Simulation summary

| Compound | Space group | Functional | Aggregate shear-wave velocity VS [km/s] | θD^el [K] |
|---|---|---|---|---|
| CaSr₂BaTe₄ | P2/m, No. 10 | GGA-PBEsol | 2.069 | 206.2 |